DFT results

* Y4Pd3Cu in Pmm2, Sc substituting for Y (next to 7 Pd), 1 in 16: HSE06 N(E) within ~0.4 eV of E$_F$ 0.545 states/eV per atom
* trigonal AlNiSc in P31m, No. 157: M06-SX N(E) within ~0.4 eV of E$_F$ 0.424 states/eV per atom
* Zr2Ge in I4/mcm: HSE06 N(E) within ~0.4 eV of E$_F$ 0.376 states/eV per atom
* orthorhombic Sn$_2$Rh$_2$Cu in Pmma, No. 51, Cu$_{Rh}^{0}$ (11-fold site), cell size N$_{atoms}$ = 30: r2SCAN N(E) within ~0.4 eV of E$_F$ 0.409 states/eV per atom